With mBEEF, we obtain for a rhombohedral La4InGa2(10-11) slab (R-3m, no. 166) (film thickness 13.4 Å) (remark: doubtful: it includes the strain energy of another functional's geometry) a surface energy of 0.78 J/m2.
With r2SCAN+rVV10, we obtain for neutral V_O in trigonal AcCoOsO6 (P312, no. 149) (relative to the pure elements, supercell of 27 atoms) (remark: doubtful: it includes the strain energy of another functional's geometry) a formation energy E_f of 3.55 eV.
Calculations on Hf_Sc in rhombohedral Sc2Pt3Al (R-3m, no. 166) (doped with 25% hafnium) with r2SCAN yield a cell length a of 5.379 Å, a cell length c of 12.12 Å, a ⟨dNN⟩ (dopant site, 16-fold coordination) of 3.107 Å and a per-atom volume change ΔV/V0 of -0.092 %.
Calculations on a tetragonal BaPd2GeAs(1 0 0) slab (I4/mmm, no. 139) (film thickness 8.8 Å) with r2SCAN yield an average nearest-neighbor distance ⟨dNN⟩ of 2.695 Å, a film thickness (nucleus to nucleus) of 6.796 Å and a minimum distance between any two atoms of 2.483 Å.
Calculations on a neutral C interstitial in Cu6BiO8 (Fm-3m) (30-atom cell, from the pure elements) with SevenNet-0 (machine-learned potential) yield a formation energy E_f of 0.97 eV.
Calculations on Y3Ni2AuIn3 (P-62m) with r2SCAN yield an average DOS within approximately ±0.2 eV of the Fermi level of 0.605 states/eV per atom.
Calculations on a hexagonal Y3Ag3Si2Ge(10-10) slab (P-62m, no. 189) (film thickness 18.1 Å) with vdW-DF yield a theoretical Eg of 0.00 eV.
With r2SCAN, we obtain for a tetragonal ordered NbW0.5Mo0.5(1 1 0) slab (P4/mmm, no. 123) (film thickness 4.5 Å) a surface energy of 2.86 J/m2.
With MACE-MPA-0 (machine-learned potential), we obtain for a tetragonal BaMgO2(1 0 0) slab (P4/nmm, no. 129) (film thickness 5.9 Å) a surface energy of 0.92 J/m2.
With LDA, we obtain for TiPt2Zn2 (C2/m) an average DOS within approximately ±0.2 eV of the Fermi level of 0.578 states/eV per atom.
Calculations on Sb_Mg in rhombohedral MgB2GeO6 (R-3, no. 148) (doped with 25% antimony) with r2SCAN yield a cell length a of 4.646 Å, a cell length c of 14.86 Å, a ⟨dNN⟩ (dopant site, 6-fold coordination) of 2.274 Å and a per-atom volume change ΔV/V0 of 6.470 %.
Calculations on Ga_Si in orthorhombic MgCu2SiS2Se2 (Fmm2, no. 42) (1 in every 4 substituted) with PET-OMAD-S (machine-learned potential) yield a ΔE_sub of -0.03 eV.
With HSE06, we obtain for H_O in α-cristobalite SiO2 (P4_12_12, no. 92) (1 in every 32 substituted) a theoretical largest gap near EF of 3.546 eV, a theoretical HOMO-LUMO energy gap ΔEHL of 2.856 eV, a net μ_spin per cell of 1 μB and a largest atomic spin magnetic moment of 0.140 μB. When undoped SiO2 (amorphous, fused silica) is measured, the band gap is 9.0 eV (298 K).
Calculations on neutral Zn_Pt (4-fold site) in tetragonal Pt7ZnSi2 (I4/mmm, no. 139) (relative to the pure elements, supercell of 30 atoms) with MACE-MPA-0 (machine-learned potential) yield a formation energy E_f of 0.98 eV.
Calculations on cubic ZnPb3Se4 (Pm-3m, no. 221) with MACE-MPA-0 (machine-learned potential) yield a bulk modulus B of 47 GPa.
With r2SCAN, we obtain for cubic W4Ta3Mo9 (Pm-3m, no. 221) (remark: doubtful) an index of refraction at 589 nm of 3.551.
Calculations on a tetragonal Pt8In(1 0 0) slab (I4/mmm, no. 139) (film thickness 8.4 Å) with HSE06 yield a theoretical Eg of 0.00 eV.
Calculations on tetragonal Pd2CoCuIn8 (I4/mmm, no. 139) with MS-B86bl yield a formation enthalpy of -0.21 eV atom⁻¹.
Calculations on Pb substituting for Pd in δ-Pd2Al3 (P-3m1) (5.56% Pb) with HISS yield an average DOS within approximately ±0.4 eV of the Fermi level of 0.168 states/eV per atom.
With HSE06, we obtain for double perovskite MgLa2HfO6 a cell length a of 5.645 Å, a cell length b of 5.769 Å and a cell length c of 9.820 Å.
Calculations on Hf_Mg (site 2 of 2) in trigonal Mg2SiO4 (P-3m1, no. 164) (1 in every 12 substituted) with HSEsol yield a theoretical largest gap near EF of 5.592 eV and a theoretical HOMO-LUMO energy gap ΔEHL of 0.922 eV. In experiments on undoped Mg2SiO4 (forsterite, Pnma), the band gap is 8.7 eV (300 K, normal-incidence specular reflectance).
With LDA, we obtain for an orthorhombic ordered CdS0.4Se0.6(1 0 0) slab (Imm2, no. 44) (film thickness 4.2 Å) an electron affinity (EA) of 3.99 eV.
Calculations on Bi_Sn in cubic TiCoCuSn (F-43m, no. 216) (1 in every 8 substituted) with r2SCAN (remark: doubtful: the moment doesn't fit the electron count, so bands are partly filled on this k-mesh) yield a theoretical HOMO-LUMO energy gap ΔEHL of 0.000 eV.
With HSE12, we obtain for neutral S_i in orthorhombic W2VReS8 (Pmm2, no. 25) (simulation box of 24 atoms) (remark: doubtful: the cells may differ in a second way, such as a distortion that only some of them made, so their differences needn't come from the stated change) a theoretical largest gap near EF of 0.507 eV and a theoretical HOMO-LUMO energy gap ΔEHL of 0.507 eV.